Simulation summary

moncheite (PtTe2); PBE+D3(BJ); minimum optical phonon frequency ω_min at the Γ point (imaginary modes negative) 104.8 cm^-1
NbTa2N3 (space group P-6); PBEsol; minimum optical phonon frequency ω_min at the Γ point (imaginary modes negative) 150.6 cm^-1